Computed values

* cubic Ca₃Ir₄Ge₄ (calcium iridium germanide) (space group I4̄3m, No. 217): r2SCAN shear elastic modulus 45.0 GPa, elastic modulus 121 GPa, Poisson's ratio 0.35, D_calc 8.99 g/cm^3, bulk modulus B 132 GPa, universal anisotropy index A^U 0.00
* triclinic LiHCO₃ (lithium hydrogen carbonate) (space group P1̄, No. 2): r²SCAN+rVV10 shifted to the HSE06 gap absorption threshold for vertical transitions at α = 1 μm⁻¹ 7.69 eV, computed absorption edge offset above Eg 0.29 eV, absorption threshold for vertical transitions at α = 10 μm⁻¹ 8.80 eV, α at 589 nm (direct transitions only) 0.00 per μm, ideal solar cell efficiency for a 0.5 μm thick absorber with direct absorption only 0.0 %
* monoclinic Na₂VCl₆ (sodium vanadium chloride) (space group P2₁/c, No. 14): r²SCAN+U conduction-band density-of-states effective mass 4.8 m0, Nc at 300 K 2.6e+20 per cm³, energy of the next same-spin conduction band above the lowest conduction band 0.00 eV, ΔE from CBM to opposite-spin CBM 0.81 eV, valence-band hole effective mass 7.9 m0, density of states effective mass of holes 7.5 m0
* hexagonal La₂Ga₃Ge (lanthanum gallium germanide) (space group P6̄m2, No. 187): r2SCAN plasma frequency 4.00 eV, rms electron group velocity at EF 5.96 ×10⁵ m/s, ρ0 × λ 19.1 ×10⁻¹⁶ Ω m², lowest free-carrier plasma energy 3.20 eV, Drude plasma energy (maximum over directions) 4.35 eV, resistivity × MFP along the best axis 16.5 ×10⁻¹⁶ Ω m²
* monoclinic CeInSn₂Br₈ (cerium indium tin bromide) (space group P2/m, No. 10): r²SCAN+U Bader partial charge averaged over Ce sites 1.99 e, Bader partial charge averaged over In sites 0.76 e, Bader partial charge averaged over Sn sites 1.23 e, Bader partial charge averaged over Br sites -0.65 e
* monoclinic Rb₂ZnI₄ (rubidium tetraiodozincate) (space group P2₁/m, No. 11): r²SCAN+rVV10 average volume of rubidium atoms by Bader partitioning 30.4 Å^3, average volume of zinc atoms by Bader partitioning 15.2 Å^3, average volume of iodine atoms by Bader partitioning 54.3 Å^3
* tetragonal Pd-Au-Zn compound Pd₂AuZn₃ (space group P4/mmm, No. 123): r2SCAN plasma frequency 7.26 eV, rms electron group velocity at EF 10.4 ×10⁵ m/s, ρ0 × λ 10.4 ×10⁻¹⁶ Ω m², lowest free-carrier plasma energy 6.87 eV, Drude plasma energy (maximum over directions) 7.99 eV, resistivity × MFP along the best axis 9.56 ×10⁻¹⁶ Ω m²
* triclinic Cu₃AuF₈ (copper gold fluoride) (space group P1̄, No. 2): r²SCAN+U Cu 3d PDOS per atom integrated over occupied states 9.1, normalized first moment of the occupied Cu 3d projected density of states about the VBM -4.02 eV, Au 5d PDOS per atom integrated over occupied states 9.1, normalized first moment of the occupied Au 5d projected density of states about the VBM -2.39 eV, F 2p PDOS per atom integrated over occupied states 5.7, normalized first moment of the occupied F 2p projected density of states about the VBM -4.38 eV